Q: What does DFT (r2SCAN) give for ZrTi2W3N6 (P3m1, No. 156)?
A: The energy of formation is -0.96 eV per atom.

Task: estimate the DFT (LDA) result for GeSiO4 (C2) (at 6 GPa).
Answer: theoretical band gap 4.68 eV

Task: estimate the PBE+D3(BJ) result for ordered AlSe0.5S0.5 (R3m, No. 160).
Answer: static permittivity 8.3

Q: What does PET-OMat-S (machine-learned potential) give for CuCo3 (R-3m, No. 166)?
A: The shear modulus (Hill average) is 80.88 GPa, the Young's modulus (Hill average) is 210.4 GPa, the elastic constant C11 is 321.2 GPa, the elastic constant C12 is 125.8 GPa, the elastic constant C13 is 91.13 GPa and the elastic constant C33 is 326.4 GPa.

Q: What does revPBE+D3(BJ) give for 2H-SnS2 (P-3m1, No. 164) (-1.2% biaxial strain parallel to (0001))?
A: The energy relative to the unstrained cell is 2.931 meV/atom and the mean in-plane stress, positive in tension is -1.858 GPa.

Task: estimate the MACE-MPA-0 (machine-learned potential) result for Ni5Ge2Si3 (C2/m).
Answer: volume 13.0 Å³ per atom

Q: What does DFT (PBEsol) give for TiGeSi (Fdd2, No. 43)?
A: The lattice constant a is 4.883 Å, the lattice constant b is 8.630 Å, the lattice constant c is 8.353 Å, the density is 5.607 g/cm³, the mean distance to the nearest neighbour is 2.572 Å and the shortest distance from Ge to its first shell of neighbours is 2.574 Å.

Q: What does PET-OMat-S (machine-learned potential) give for Hf2Zr2CN3 (R-3m) (+1.5% biaxial strain in the (0001) plane)?
A: The energy relative to the unstrained cell is 7.371 meV/atom and the mean in-plane stress, positive in tension is 6.410 GPa.

Task: estimate the DFT (LDA) result for Zn5HgS6 (P3m1, No. 156).
Answer: mean electron mass 0.14 electron masses

Task: estimate the DFT (PBEsol) result for Pb3Si (P3m1, No. 156).
Answer: volume 34.9 Å³ per atom

Task: estimate the AM05 result for fluorite-type CoSi2 (Fm-3m, No. 225) (-2.25% equibiaxial strain in (111), other strain components zero).
Answer: density of states within about 0.2 eV of the Fermi level 0.319 states/eV per atom and mean Fermi velocity 7.824 10⁵ m/s

Task: estimate the DFT (PBEsol) result for CrO2 (Pbcn, No. 60).
Answer: energy of formation -1.97 eV per atom
As measured, CrO2 (P42/mnm) has a formation enthalpy of -582.8 kJ/mol (298 K).